Computed values

r²SCAN predicts that NbV3Pd8 in Pmmm has an elastic shear modulus of 76 GPa and a Young's modulus (Y) of 201 GPa.
r²SCAN predicts that the (10-14) facet of CdNa₂K₂SbAs in R3m, No. 160 has an E_surf of 0.25 J m⁻².
r²SCAN+rVV10 gives InSn2Sb in Pmma an elastic shear modulus of 19 GPa and a Young's modulus (Y) of 50 GPa.
r²SCAN+rVV10 gives Zn₂SnO₆C in P-1, No. 2 a formation enthalpy of -1.65 eV per atom.